Calculated properties

DFT-HSE06 run on Pt3In (I4/mmm), +2.4% uniaxial strain along [110], other dimensions held finished: density of electronic states g(E) within roughly 0.2 eV on either side of the Fermi level = 0.569 states/eV per atom, avg. Fermi velocity vF = 4.967 10⁵ m/s, E_strained − E_unstrained = 7.544 meV/atom, uniaxial stress σ (positive in tension) = 5.831 GPa